1. Zr3Ru2Pt (P4/mmm), +3% biaxial strain in the (001) plane: GGA-PBEsol (remark: doubtful) E_strained − E_unstrained 16.93 meV per atom
2. HfNiAl (#189), -1.2% axial strain in the [1-100] direction: CHGNet 0.3.0 (machine-learned potential) (remark: doubtful: it relaxed to a cell whose proportions differ from the given one's by over 8%) E_strained − E_unstrained 0.292 meV per atom, axial stress under uniaxial loading (tensile positive) -0.455 GPa
3. Fe5Al3 (#229), (001) in-plane biaxial strain of -1%: GGA-PBEsol E_strained − E_unstrained 2.257 meV per atom, mean in-plane normal stress in the tension-positive convention -3.195 GPa
4. NaBrF2 (#166), (0001) in-plane biaxial strain of -3.6%: PET-OMat-S (machine-learned potential) E_strained − E_unstrained 6.772 meV per atom, mean in-plane normal stress in the tension-positive convention -1.683 GPa
5. Fe2IrRh3Pt3 (#8), (010) in-plane biaxial strain of +0.5%: SevenNet-l3i5 (machine-learned potential) (remark: not the ground state) E_strained − E_unstrained 0.403 meV per atom, mean in-plane normal stress in the tension-positive convention 0.928 GPa
6. In4BAs3Sb2 (#8), +2% biaxial strain parallel to (001), zero out-of-plane strain: r²SCAN E_strained − E_unstrained 8.556 meV per atom, mean in-plane normal stress in the tension-positive convention 2.465 GPa
7. Nb2V3Mo (#166), -3% biaxial strain parallel to (0001), zero out-of-plane strain: GGA-PBEsol E_strained − E_unstrained 41.67 meV per atom, mean in-plane normal stress in the tension-positive convention -15.55 GPa
8. Zr4Te5S (#12), (010) in-plane biaxial strain of -3%: r²SCAN E_strained − E_unstrained 19.72 meV per atom, mean in-plane normal stress in the tension-positive convention -4.084 GPa
9. PdSe2 (Pa-3), +5.4% shear strain between [110] and [001]: mBEEF E_strained − E_unstrained 5.094 meV per atom, shear stress 1.405 GPa
10. MnGa2Al6 (#189), +2% axial strain in the [0001] direction: GGA-PBEsol E_strained − E_unstrained 2.114 meV per atom, axial stress under uniaxial loading (tensile positive) 2.109 GPa
11. Hf3Ta2WN6 (#156), +3% axial strain in the [11-20] direction: PET-MAD-S 1.6 (machine-learned potential) E_strained − E_unstrained 11.99 meV per atom, axial stress under uniaxial loading (tensile positive) 11.52 GPa
12. Sc2SiSe (#166), +3% axial strain in the [11-20] direction: SevenNet-0 (machine-learned potential) E_strained − E_unstrained 2.434 meV per atom, axial stress under uniaxial loading (tensile positive) 1.262 GPa
13. YSc3In2N6 (#38), -3.6% biaxial strain parallel to (001), zero out-of-plane strain: PET-OMAD-S (machine-learned potential) E_strained − E_unstrained 46.84 meV per atom, mean in-plane normal stress in the tension-positive convention -18.90 GPa
14. Sr4AuZn3 (#25), -3% biaxial strain parallel to (001), zero out-of-plane strain: r²SCAN (remark: doubtful) E_strained − E_unstrained 12.94 meV per atom
15. Au9InSn2 (#187), (0001) in-plane biaxial strain of -3%: GGA-PBEsol (remark: doubtful) E_strained − E_unstrained -0.192 meV per atom
16. LaYO3 (#148), (11-20) in-plane biaxial strain of +0.75%: r²SCAN E_strained − E_unstrained 0.956 meV per atom, mean in-plane normal stress in the tension-positive convention 1.262 GPa
17. SnGeSSe (#11), (001) in-plane biaxial strain of +2%: r2SCAN+rVV10 E_strained − E_unstrained 4.639 meV per atom, mean in-plane normal stress in the tension-positive convention 1.549 GPa
18. Pb4Sn3S6Se (#8), uniaxial [010] strain of +2%, laterally clamped: SG4 E_strained − E_unstrained 2.903 meV per atom, axial stress under uniaxial loading (tensile positive) 1.892 GPa
19. L12 TiAl3 (#221), -1% axial strain in the [110] direction: EAM (force field) E_strained − E_unstrained 0.864 meV per atom, axial stress under uniaxial loading (tensile positive) -1.701 GPa
20. C18H10Cl2O2S2 (#2), uniaxial [100] strain of +1.5%, laterally clamped: rVV10 E_strained − E_unstrained 0.178 meV per atom, axial stress under uniaxial loading (tensile positive) 0.272 GPa
21. U2Co3Si (#194), +3.6% biaxial strain parallel to (0001), zero out-of-plane strain: MACE-MPA-0 (machine-learned potential) E_strained − E_unstrained 42.55 meV per atom, mean in-plane normal stress in the tension-positive convention 11.83 GPa
22. K2NiF4-type Sr2SnO4 (#139), -2% axial strain in the [110] direction: GGA-PBEsol E_strained − E_unstrained 2.975 meV per atom, axial stress under uniaxial loading (tensile positive) -3.155 GPa
23. Y3C2 (#166), (11-20) in-plane biaxial strain of +0.8%: SevenNet-0 (machine-learned potential) E_strained − E_unstrained 1.058 meV per atom, mean in-plane normal stress in the tension-positive convention 1.005 GPa
24. CdHg4SeTe4 (#44), (001) in-plane biaxial strain of -1%: MACE-MPA-0 (machine-learned potential) E_strained − E_unstrained 0.829 meV per atom, mean in-plane normal stress in the tension-positive convention -0.373 GPa